Calculated properties

wurtzite SiGe(10-10) slab (P63mc), 16.9 Å film, hydrogen-capped
functional: optB88-vdW
CBM depth below vacuum: 3.8 eV

Ag, (0001) film, about 10 Å thick, with Au for the outermost Ag
functional: GGA-PBEsol
remark: doubtful
average DOS within approximately ±0.2 eV of the Fermi level: 0.285 states/eV per atom

strontium lead niobium oxide SrPbNb2O6 (Fm-3m), Tl_Pb center, 1 in 4
functional: r²SCAN
remark: doubtful: a reported test of magnetic order or of stability may not show what is said of it
energy of substitution: -1.3 eV

magnesium mercury sulfide MgHgS2 (R3m), (11-20) surface plane, 4.1 Å film
functional: PBEsol+D3(BJ)
ionization potential: 6.1 eV

AgCuAs2S2 (Pmn21)
functional: PET-OMAD-S (machine-learned potential)
bulk modulus: 65 GPa

hafnium telluride HfTe2 (P-3m1)
functional: SCAN
remark: doubtful: it includes the strain energy of another functional's geometry
E_form: -0.9 eV per atom

TlCsClBr (P4mm), Cd_Tl center, 1 in 8
functional: PET-OMat-S (machine-learned potential)
energy of substitution: 1.3 eV

intermetallic RuNi, slab cut parallel to the (110) plane, about 9 Å thick ({100} on the underlying cubic axes), with W for the outermost Ru
functional: GGA-PBE
average nearest-neighbor distance: 2.537 Å
out-of-plane distance between the outermost atoms: 7.348 Å
distance from a substituted site to the nearest host atom in the film: 2.540 Å